Calculated properties

crystal; case; theory; remark; electron barrier shift (positive for an increase in effective work function) [eV]
Nb on Hf's site in a stack of amorphous HfO2 between TiN(001) electrodes with 5.2 more O per nm²; 2.6 Å from the electrode's outer plane at interface 1, at a site bonded to 1 N + 7 O, 8.6×10¹³ per cm²; LAK; "one site in one model; only its sign was checked against measurements"; -0.16